Task: estimate the DFT (r2SCAN) result for La3Ga4Ge [I4/mcm].
Answer: minimum Ga–Ga interatomic distance 2.60 angstrom and nearest-neighbour La–Ge distance 2.93 angstrom

Task: estimate the DFT (r2SCAN) result for Ba3Ag2Ge4 [C2/m].
Answer: minimum Ge–Ge interatomic distance 2.46 angstrom, nearest-neighbour Ag–Ge distance 2.60 angstrom and nearest-neighbour Ba–Ge distance 3.54 angstrom